First-principles data

compound & functional & remark & result \\
\hline
interface of Hg$_{0.1875}$Zn$_{0.25}$Cd$_{0.5625}$S with Ge grown on GaAs(110) & HSE06+SOC & this method failed a lab check: barrier for electrons & barrier height for electrons going from Hg$_{0.1875}$Zn$_{0.25}$Cd$_{0.5625}$S to Ge 0.480 eV \\
CsBr(110)/TaRuSb(110) stack, coincidence cell 2 & r2SCAN+rVV10 with HSE06 band edges & - & barrier height for holes going from CsBr to TaRuSb -3.61 eV; barrier height for electrons going from TaRuSb to CsBr 0.707 eV \\
Pmc21 AlGaN2(100) [wurtzite (11-20)] on P-43m Cu3VS4(100) & r2SCAN+rVV10 with HSE06 band edges & - & barrier height for holes going from AlGaN$_{2}$ to Cu$_{3}$VS$_{4}$ -0.143 eV; barrier height for electrons going from Cu$_{3}$VS$_{4}$ to AlGaN$_{2}$ 2.24 eV \\
Fm-3m PbTe(100) on 4H SiC(11-20) & r2SCAN+rVV10 & - & ideal work of separation (W$_{sep}$) 1.03 J m⁻²; shortest interatomic distance across the interface 2.20 Å; interfacial dipole -0.906 eV \\
TiGa$_{3}$(001) on Al(100) & r2SCAN+rVV10 & - & ideal work of separation (W$_{sep}$) 2.93 J m⁻²; shortest interatomic distance across the interface 2.59 Å; contact potential -0.0645 eV \\
F-43m ZnS(111)B on P63/m Sr3GaN3(0001), fit 2 & r2SCAN+rVV10 & - & ideal work of separation (W$_{sep}$) 1.36 J m⁻²; shortest interatomic distance across the interface 1.89 Å; interfacial dipole 1.25 eV \\
CdTe(110) on La$_{2}$Zr$_{2}$O$_{7}$(110) & r2SCAN+rVV10 & - & ideal work of separation (W$_{sep}$) 0.384 J m⁻²; shortest interatomic distance across the interface 2.21 Å; interfacial dipole 1.14 eV \\
YNiBi(100) on MgTa$_{2}$O$_{6}$(100) & r2SCAN+rVV10 & - & ideal work of separation (W$_{sep}$) 1.52 J m⁻²; shortest interatomic distance across the interface 2.13 Å; interfacial dipole -0.880 eV \\